Compound, Space group, System, Method, Remark, Result
ferroelectric orthorhombic hafnium oxide, -, "C–Ti complex (CO–TiHf), charge +1, spin 1/2, on the O site with 3 Hf at a mean 2.10 Å, about C1 symmetry, nucleus: O with 3 Hf at 2.12 to 2.22 Å and 1 Ti at 2.19 Å, 2.91 Å from the atom with the most spin", r2SCAN on HSE06 geometries, this charge is never the stable one; the electron may be partly the host's own; in a test radical the isotropic part was over 25% off the all-electron value, a_iso(¹⁷O) -8.93 MHz; anisotropic part b of the ¹⁷O hyperfine interaction (A∥ = a_iso + 2b) -2.40 MHz
alpha-Al2O3, R-3c, "Zn on Al's site next to interstitial H, charge -1, spin 1/2, about C3 symmetry, nucleus: O with 3 Al at 1.81 to 1.91 Å and 1 Zn at 1.99 Å, 2.11 Å from the atom with the most spin, mean of 3 alike", DD-PBE0 on HSE06 geometries, this charge is never the stable one, a_iso(¹⁷O) -42.5 MHz; anisotropic part b of the ¹⁷O hyperfine interaction (A∥ = a_iso + 2b) -10.3 MHz; electric quadrupole interaction constant eQV_zz/h of O-17 2.05 MHz; net unpaired spin inside the atomic Voronoi polyhedron 0.055 electrons